First-principles data

YSc4N5 [R-3m], (0001) in-plane biaxial strain of -1.5% by DFT-LDA -> computed Eg 0.0 eV